| compound | case | theory | remark | result |
|---|---|---|---|---|
| Zr–O cleavage reaction Zr(OSiH3)2(OH)–OSiH3 + H2O2 in water (zirconium silicate cluster model, O–O bond unbroken) | 3 further explicit waters, etchant at 1 mol/L, a path on which the metal first binds the new group | ωB97M-V/SMD//B3LYP-D4 | this method missed its lab check; the change with temperature is unreliable; the metal has fewer neighbors than in many solids, so may react far more easily than its film; the metal may hold too few waters; ωB97M-V's barriers on metals are below measured ones; forms with a further bridge, which can be much lower, were left out | activation free energy at 80 °C (largest rise from the reactants or any earlier minimum) 38.3 kJ mol⁻¹; decadic logarithm of the Eyring–Polanyi rate per bond in s⁻¹ at 80 °C with etchant at 1 mol dm⁻³ 7.2 |
| the aqueous oxidation of the Si-Sb bond of SiH2(OH)-SbH2 (a cluster model of antimony-doped silicon) by H2O2 with HCl | 3 further explicit waters, etchant at 1 mol/L, its parts already together, multistep oxidation | ωB97M-V/SMD//B3LYP-D4 | this method missed its lab check; the change with temperature is unreliable; probably too high, as this functional overestimates saddles with a long O-O bond | activation free energy at 80 °C (largest rise from the reactants or any earlier minimum) 105.0 kJ mol⁻¹; log10 k (Eyring, per bond, k in s⁻¹, 80 °C, 1 M preassociated etchant) -2.7 |
| aqueous Ge–Si hydrolysis (cluster: GeH(SiH3)2-SiH3, model for: SiGe, reagent: H2O, assisting species: NH3) | 3 further explicit waters, etchant at 1 mol/L, direct path with no adduct | ωB97M-V/SMD//B3LYP-D4 | this method missed its lab check; the change with temperature is unreliable; ωB97M-V's barriers for Ge and SiGe are far above those from measured etch rates | activation free energy at 80 °C (largest rise from the reactants or any earlier minimum) 188.7 kJ mol⁻¹; decadic logarithm of the Eyring–Polanyi rate per bond in s⁻¹ at 80 °C with etchant at 1 mol dm⁻³ -15.0 |
| Si(CH3)(OH)2–OSiH3 + F⁻(aq) (Si–O cleavage, low-k OSG cluster model) | 4 further explicit waters, etchant at 1 mol/L, associative path | ωB97M-V/SMD//B3LYP-D4 | this method missed its lab check; the change with temperature is unreliable | activation free energy at 80 °C (largest rise from the reactants or any earlier minimum) 72.6 kJ mol⁻¹; decadic logarithm of the Eyring–Polanyi rate per bond in s⁻¹ at 80 °C with etchant at 1 mol dm⁻³ 2.1 |
| Si-Si bond-breaking attack of OH⁻(aq) on the Si(SiH3)2(OH)-SiH3 cluster model of silicon | 6 further explicit waters, etchant at 1 mol/L, associative path | ωB97M-V/SMD//B3LYP-D4 | this method missed its lab check; the change with temperature is unreliable | activation free energy at 80 °C (largest rise from the reactants or any earlier minimum) 46.2 kJ mol⁻¹; decadic logarithm of the Eyring–Polanyi rate per bond in s⁻¹ at 80 °C with etchant at 1 mol dm⁻³ 6.0 |
| aqueous peracetic acid with HF oxidizing the Ge-Ge bond of the germanium model cluster GeH(GeH3)2-GeH3 | 3 further explicit waters, etchant at 1 mol/L, its parts already together, one-step oxidation | ωB97M-V/SMD//B3LYP-D4 | this method missed its lab check; the change with temperature is unreliable; B3LYP-D4 and ωB97M-V disagree, so the saddle may be misplaced; probably too high, as this functional overestimates saddles with a long O-O bond; ωB97M-V's barriers for Ge and SiGe are far above those from measured etch rates | activation free energy at 80 °C (largest rise from the reactants or any earlier minimum) 154.9 kJ mol⁻¹; log10 k (Eyring, per bond, k in s⁻¹, 80 °C, 1 M preassociated etchant) -10.1 |
| the aqueous cleavage of the Al-N bond of Al(OH)F(H2O)-NHAl(OH)2(H2O) (a cluster model of AlN) by HF | 3 further explicit waters, etchant at 1 mol/L, a path on which the metal first binds the new group | ωB97M-V/SMD//B3LYP-D4 | this method missed its lab check; the change with temperature is unreliable; the metal has fewer neighbors than in many solids, so may react far more easily than its film; the metal may hold too few waters; ωB97M-V's barriers on metals are below measured ones; forms with a further bridge, which can be much lower, were left out | activation free energy at 80 °C (largest rise from the reactants or any earlier minimum) 57.9 kJ mol⁻¹; decadic logarithm of the Eyring–Polanyi rate per bond in s⁻¹ at 80 °C with etchant at 1 mol dm⁻³ 4.3 |
| Ge-Si bond oxidation by H2O2 + HF in water (SiGe, cluster model Ge(SiH3)2(OH)-SiH3) | 3 further explicit waters, etchant at 1 mol/L, its parts already together, multistep oxidation | ωB97M-V/SMD//B3LYP-D4 | this method missed its lab check; the change with temperature is unreliable; ωB97M-V's barriers for Ge and SiGe are far above those from measured etch rates | activation free energy at 80 °C (largest rise from the reactants or any earlier minimum) 80.4 kJ mol⁻¹; log10 k (Eyring, per bond, k in s⁻¹, 80 °C, 1 M preassociated etchant) 1.0 |